Computed values

DFT (r2SCAN) predicts that Sr₂Co₂CP₂ (C2/m) has an electric field gradient V_zz at Sr of 2.52 ×10²¹ V/m², a η_Q(Sr) of 0.83, a size of the Sr NMR quadrupolar coupling C_Q of 18.6 MHz, a highest zero-field quadrupole resonance frequency of the Sr nuclei of 2.92 MHz, an electric field gradient V_zz at Co of 3.40 ×10²¹ V/m² and a η_Q(Co) of 0.16. r²SCAN+U predicts that CsSrVF₆ (Imma) has a magnetic transition temperature (MFA) of 3.9 K, a Weiss constant θ of -4.0 K, a bandwidth of spin-wave excitations of 1.0 meV, a max. magnon speed of 0.57 km/s and a minimum spin-wave velocity of 0.10 km/s. DFT (r2SCAN) predicts that LiNpClF₄ (C2/m) has a magnetic moment of 0.43 μB/atom. r²SCAN+rVV10 predicts that Rb₃InSe₃ (C2/m) has a volume per atom of 37.0 A^3/atom.